Computed values

| crystal | symmetry | system | theory | remark | result |
|---|---|---|---|---|---|
| Ga<sub>2</sub>AlN<sub>3</sub> | Cm | +1.5% biaxial strain in the (001) plane | PBE | - | longest distance from Al to its first shell of neighbours 1.938 Å; strain normal to the (001) plane -1.052 % |
| Ba<sub>2</sub>TiSnO<sub>6</sub> | Amm2 | +0.8% uniaxial strain along [100] | rigid-ion Morse (force field) | doubtful | volume 13 Å³/atom |
| PdAg<sub>2</sub>Cu<sub>3</sub>Sn<sub>2</sub> | Pm | - | PET-OMat-S (machine-learned potential) | - | volume 16 Å³/atom |
| Mg<sub>2</sub>CdZnO<sub>4</sub> | P4/mmm | +1% uniaxial strain along [110] | PBE | - | energy relative to the unstrained cell 0.623 meV/atom; uniaxial stress, positive in tension 1.937 GPa |
| delta-MoN | P63mc | -1% biaxial strain in the (0001) plane | LDA | - | density of states within about 0.4 eV of the Fermi level 0.410 states/eV per atom; energy relative to the unstrained cell 4.517 meV/atom; mean in-plane stress, positive in tension -6.891 GPa |
| CuPt-ordered Ga2PAs | R3m | - | GFN1-xTB (tight binding) | - | bulk modulus 63 GPa |
| InBAl2N4 | Pm | - | mBJ | - | hole mass (harmonic mean over directions) 0.824 m_e |
| LaScB<sub>2</sub>O<sub>6</sub> | R-3 | -0.75% uniaxial strain along [11-20] | r2SCAN | doubtful | hole mass (harmonic mean over directions) 1.878 m_e |
| Mg<sub>2</sub>SnGeO<sub>6</sub> | R3 | - | PET-OMat-S (machine-learned potential) | - | volume 11 Å³/atom |
| Ba2HfNbO6 | P4/mmm, tetragonal | - | r2SCAN | doubtful: it includes the strain energy of another functional's geometry | formation energy -3.4 eV/atom |
| rhombohedral potassium niobium oxide | - | +1% biaxial strain in the (0001) plane | LDA | - | electron effective mass 0.57 m_e |
| Sn3GeO8 | Immm | - | revTPSS | - | computed band gap 1.1 eV |
| MgSnO<sub>2</sub> | P4mm | at 2 GPa | PBE+D3(BJ) | - | lattice constant a 3.844 Å; lattice constant c 4.282 Å; density 4.592 g/cm³; mean distance to the nearest neighbour 2.049 Å; shortest distance from O to its first shell of neighbours 1.996 Å; longest distance from O to its first shell of neighbours 2.208 Å |
| HfSi5N8 | I-4 | - | GFN1-xTB (tight binding) | - | electron effective mass 4.35 m_e |
| ScInO3 | R32 | +0.8% uniaxial strain along [11-20] | PET-OMAD-S (machine-learned potential) | - | energy relative to the unstrained cell 0.452 meV/atom; uniaxial stress, positive in tension 1.515 GPa |
| ZrMo<sub>3</sub>N<sub>4</sub> | P-3m1 | +1.12% shear strain between [1-100] and [0001] | r2SCAN | - | mean distance to the nearest neighbour 2.176 Å; shortest distance from Mo to its first shell of neighbours 2.157 Å; longest distance from Mo to its first shell of neighbours 2.211 Å |